We ran r2SCAN+rVV10//rev-vdW-DF2 on CHCCHCHCHCC* → CCCHCHCHCC* + H* on Rh(100) (remark: not checked against measurements) and found that its surface reaction energy ΔE, each adsorbate in its own cell is 0.18 eV. We ran r2SCAN+rVV10 on the reaction OH* + H2S → SH* + H2O (surface group's replacement) on bixbyite-structure In2O3(111) surface hydroxylated with 3.4 bridge-bonded OH per nm² (A = 1.78 nm² per surface cell) (remark: not checked against measurements; the product isn't quite the equation's) and found that its reaction energy from separated reactants to separated products is -0.60 eV, its ΔE_rxn from the separated reactants to the adsorbed products, prior to desorption is -1.07 eV and its E_des (product) is 0.47 eV. When the reaction SiH2I2* → SiHI2* + H* on Ni/Si-terminated NiSi(111) precovered with 1.9 dmap per nm² (1.54 nm² cell, dmap: 1-dimethylamino-2-propoxide) is calculated with RPBE//rev-vdW-DF2 (remark: not checked against measurements; the layer rearranges into a lower form than its reference; the layer has a lower arrangement that the search missed), the surface reaction energy ΔE, each adsorbate in its own cell is -0.32 eV. We ran r2SCAN+rVV10 on the reaction N-H* + WF6 → N-WF5* + HF (first ligand exchange) on NH-terminated TiN(111) with NH at every N site of the next layer (A = 0.93 nm² per surface cell) (remark: not checked against measurements; a structure isn't fully relaxed) and found that its ΔE_rxn from the separated reactants to the adsorbed products, prior to desorption is 0.23 eV and its E_des (product) is 0.59 eV. When surface decomposition of CH2CHCHC* to CHCHCHC* + H* on the Al termination of Ni2Al3(10-11) is calculated with r2SCAN+rVV10//rev-vdW-DF2 (remark: not checked against measurements), the surface reaction energy ΔE, each adsorbate in its own cell is 0.01 eV. We ran RPBE//r2SCAN+rVV10 on the reaction AsHC(CH3)3* → AsH* + H* + CH2C(CH3)2(g) (β-hydride elimination; the group's β H atom goes to a surface Ge atom that is two bonds from its site) at the two atoms of one dimer (Ge-AsHC(CH3)3 and Ge-H) on clean Ge(001)-(2×1) apart from the reaction site (A = 2.56 nm² per surface cell) (remark: not checked against measurements) and found that its ΔE to the non-interacting products (reaction energy) is 0.52 eV, its reaction energy with products still adsorbed is 0.62 eV and its E_des (product) is -0.11 eV. When HI* → H* + I* on CO-precovered Ru(0001) (9.8 CO/nm²) (in-plane cell area 1.02 nm²) is calculated with RPBE//rev-vdW-DF2 (remark: not checked against measurements), the surface reaction energy ΔE, each adsorbate in its own cell is -1.53 eV. We ran RPBE//rev-vdW-DF2 on the reaction Al(CH3)* → Al* + CH3* on Al/Cu-terminated θ-CuAl2(101) (remark: this method puts whole depositions too far uphill) and found that its surface reaction energy ΔE, each adsorbate in its own cell is 0.22 eV. We ran rev-vdW-DF2 on the surface reaction Al(CH3)2* + ZrBr4* → Al(CH3)2Br* + ZrBr3* on Al-terminated D0_23-ZrAl3(110) (remark: this method puts whole depositions too far uphill) and found that its surface reaction energy ΔE, each adsorbate in its own cell is 0.35 eV. We ran r2SCAN+rVV10//rev-vdW-DF2 on the reaction AlCl2F* → AlClF* + Cl* on Al-terminated NiAl(100) (remark: this method puts whole depositions too far uphill) and found that its surface reaction energy ΔE, each adsorbate in its own cell is -0.03 eV. We ran r2SCAN+rVV10//rev-vdW-DF2 on the step O3* → O2* + O* on hfac-precovered Ir(111) (1.9 hfac/nm²) (1.61 nm² cell, hfac: hexafluoroacetylacetonate) (remark: not checked against measurements; the layer rearranges into a higher form than its reference, and a lower one may exist; an adsorbed state may be short-lived; it may split as it lands) and found that its surface reaction energy ΔE, each adsorbate in its own cell is -2.06 eV. We ran r2SCAN+rVV10//rev-vdW-DF2 on NH3* + F* → NH2* + HF* on Al/Cu-terminated η2-CuAl(001) (b < c < a setting) (remark: not checked against measurements) and found that its surface reaction energy ΔE, each adsorbate in its own cell is 1.48 eV.